First-principles data

B2 CoFe [Pm-3m], at 7.5 GPa by DFT (PBE) -> net spin moment 2.2 Bohr magnetons per atom; vs measured: CoFe (ordered CsCl type, Pm-3m) at ambient pressure: saturation moment per atom 2.5 μB (298 K, atomically ordered, approximate value)
RhCo3 [P-6m2] by DFT (r2SCAN) -> net spin moment 0.0 Bohr magnetons per atom
rhombohedral K1 Mn2 O3 Rb1 [R-3m], at a pressure of 3 GPa by DFT (PBE) -> net spin moment 1.1 Bohr magnetons per atom
trigonal Fe2 Mn1 Ni9 [P-3m1], (0001) plane strained biaxially by +3% by DFT (PBEsol) -> net spin moment 1.2 Bohr magnetons per atom
FeCuZnAl [P4mm], at 8 GPa by RPBE -> net spin moment 0.5 Bohr magnetons per atom
trigonal Co1 Li14 Mn1 O9 [P3] by PBE+U -> net spin moment 0.3 Bohr magnetons per atom
rhombohedral Au1 Mn2 Ni1 Pb2 [R3m] by revPBE -> net spin moment 1.3 Bohr magnetons per atom
tetragonal Ba1 Eu2 Ge16 Rh4 [I4/mmm] by PBE+U -> net spin moment 0.6 Bohr magnetons per atom